DFT results

compound & system & theory & remark & result \\
\hline
bare tungsten(110) & reaction AlCl3 → AlCl2* + Cl* at a full inhibitor layer of aniline (bound by aniline → C6H6N* + ½ H2; 2.7 per nm²), less one molecule per cell,, in-plane cell area 1.48 nm² & optB88-vdW//r2SCAN+rVV10 & not checked against measurements & E$_{TS}$ relative to the separated reactants -2.97 eV; surface reaction barrier starting from the adsorbed state 0.13 eV; energy change of reaction from isolated reactants to adsorbed products -3.03 eV \\
pristine (100) surface of TiN & SiH3(NSi2H6) adsorbed on a full inhibitor layer of aniline (bound by aniline → C6H6N* + ½ H2; 4.5 per nm²), in-plane cell area 1.78 nm² & rev-vdW-DF2//r2SCAN+rVV10 & not checked against measurements; its electronic state is in doubt & ΔE$_{ads}$ for the molecularly adsorbed state (negative = stable) -0.31 eV \\
non-crystalline SiO$_2$ with 4.1 surface OH groups per square nanometer & reaction O-H* + MoCl5 → O-MoCl4* + HCl at a full inhibitor layer of (dimethylamino)dimethyl(3,3,3-trifluoropropyl)silane (bound by SiMe2(C2H4CF3)(NMe2) + H* → SiC5H10F3* + C2H7N; 2.1 per nm²), in-plane cell area 1.45 nm² & HSE06-D3(BJ)//r2SCAN+rVV10 & not checked against measurements; one patch of a glass that a learned potential made; the slab has a lower form & energy change of reaction from isolated reactants to adsorbed products 0.52 eV; E(separated products) − E(separated reactants) 0.26 eV \\
bare copper(111) & reaction [C4H10O3Si]H* + RuO4 → [C4H10O3Si]ORuO2(OH)* at a full inhibitor layer of butyltrihydroxysilane (bound by Si(nBu)(OH)3 → SiC4H11O3* + ½ H2; 5.4 per nm²), in-plane cell area 1.48 nm² & optB88-vdW//r2SCAN+rVV10 & not checked against measurements; the reference layer relaxed to a lower form & E$_{TS}$ relative to the separated reactants 0.81 eV; surface reaction barrier starting from the adsorbed state 1.31 eV; energy change of reaction from isolated reactants to adsorbed products -0.75 eV \\
amorphous Al2O3 with 7.2 OH per nm² & reaction O-H* + MoO2(acac)2 → O-MoO2(acac)* + Hacac (MoO2(acac)2 = bis(acetylacetonato)dioxomolybdenum) at a full inhibitor layer of acetylacetone (enol) (bound by Hacac + OH* → C5H7O2* + H2O; 3.6 per nm²), 1.11 nm² cell & optB88-vdW//r2SCAN+rVV10 & not checked against measurements; crowded by its periodic images; one patch of a glass that a learned potential made; the slab has a lower form & surface reaction barrier starting from the adsorbed state 2.37 eV \\
Ru(0001)-(2×2)-O (0.25 ML, hcp sites) & reaction [C4H9S]* + HfCl4 → Cl* + [C4H9S]HfCl3* at a full inhibitor layer of butanethiol (bound by BuSH → C4H9S* + ½ H2; 5.7 per nm²), less one molecule per cell,, in-plane cell area 1.76 nm² & r2SCAN+rVV10 & the reference layer relaxed to a lower form & net Bader charge of the reacting Ru atom at the TS 0.14 e; net Bader charge of the reacting S atom at the TS -0.30 e; net Bader charge of the reacting Hf atom at the TS 2.44 e; net Bader charge of the reacting Cl atom at the TS -0.48 e \\
HfO$_2$($\bar{1}$11) (monoclinic, hydroxylated, terminal OH 2.3/nm², bridging OH 2.3/nm²) & reaction Ru(tmm)(CO)3 → Ru(tmm)(CO)2* + CO (Ru(tmm)(CO)3 = tricarbonyl(trimethylenemethane)ruthenium), 1.31 nm² surface unit cell, gas-phase pressure of 10 Pa & transition-state theory on ωB97M-V//r2SCAN+rVV10 & r2SCAN+rVV10 missed its lab check on sticking probabilities & log10 of the net rate per site in s⁻¹ at 150 °C, for this reaction in the absence of competing ones -8.4; log10 of the net rate per site in s⁻¹ at 250 °C, for this reaction in the absence of competing ones -7.0; log10 of the net rate per site in s⁻¹ at 350 °C, for this reaction in the absence of competing ones -6.0; log10 of the net rate per site in s⁻¹ at 450 °C, for this reaction in the absence of competing ones -5.2 \\